Simulation summary

At the PBEsol on HSE06 geometries level, the Cl-Sc pair (Cl(O)–Sc(Zr)) in m-ZrO2 (charge -1, spin 1/2, on the O site with 3 Zr at a mean 2.09 Å, about C1 symmetry, nucleus: Zr with 7 O at 2.03 to 2.30 Å, 4.0 Å from the atom with the most spin) (remark: hardly checked against measurements for such a metal; much of the isotropic part may be the PAW potential's error; the isotropic part is numerically unsure by about 3 MHz; the orbital term is left out, and may be large; the isotropic part lacks core polarization) shows a ⁹¹Zr isotropic hyperfine coupling constant of 5.06 MHz.
According to r2SCAN meta-GGA, a Zn atom (bonded to 4 O; 3.51 Å from the defect) at an O vacancy (charge +2; the missing O was bonded to 4 Zn; nearest metals Zn at 1.9 Å, Zn at 2.0 Å, Zn at 2.1 Å, Zn at 2.9 Å and Zn at 3.3 Å) in amorphous In-Zn oxide (In:Zn = 1:5) (remark: such values missed their lab check; a learned potential made the glass) has an electric quadrupole interaction constant C_Q(⁶⁷Zn) of 13.9 MHz and a quadrupolar asymmetry parameter ηQ of 0.48.
At the PBEsol on HSE06 geometries level, Si on Hf's site next to interstitial Cu in monoclinic HfO2 (P21/c) (charge +2, spin 1/2, about C1 symmetry, nucleus: Hf with 7 O at 2.04 to 2.26 Å, 3.97 Å from the atom with the most spin) shows a net unpaired spin inside the atomic Voronoi polyhedron of 0.004 electrons.
According to r2SCAN with half a core hole, an O atom (neighbours Ga at 1.85 Å (which has 4 O), Ga at 1.94 Å (5 O), Ga at 2.05 Å (5 O); 2.5 Å from the defect) at an O vacancy (charge +2; the missing O was bonded to 3 Ga; nearest metals Ga at 2.2 Å, Ga at 2.5 Å, Ga at 2.5 Å, Ga at 3.0 Å and Ga at 3.6 Å) in amorphous Ga2O3 (1 eV broadening, energy scale calibrated to ZnO's measured peak) (remark: not checked against measurements; a learned potential made the glass) has a σ_peak (O K-edge absorption, 1st of 3 peaks) of 1.14 Mb, an O K-edge absorption cross section at the 2nd of 3 peaks of 0.85 Mb and an absolute height of the 3rd of 3 oxygen K-edge absorption peaks of 0.99 Mb.